DFT results

We ran rev-vdW-DF2 on the reaction Zr(cyclo[CCHCHCHCH])* → Zr* + cyclo[CCHCHCHCH]* on Al-terminated D023-ZrAl3(110) and found that its Zr–C distance in the transition state, breaking bond is 3.70 Å, its magnitude of the imaginary frequency at the transition state in the rigid-slab approximation is 45 cm^-1, its q_ads(TS), net Bader charge is -1.03 e and its ZPE(TS) − ZPE(reactant state) is -0.05 eV.